DFT results

According to derived from G0W0 with the Bethe-Salpeter equation (from r2SCAN), B3 magnesium selenide has a calculated absolute difference between the optical band gap and 4.4 eV of 0.05 eV.